r2SCAN meta-GGA predicts that BF7RbSb [R3] has a formation energy of -2.9 eV/atom.

r2SCAN meta-GGA predicts that Ca(OH)F [P213] has a formation energy of -2.8 eV/atom.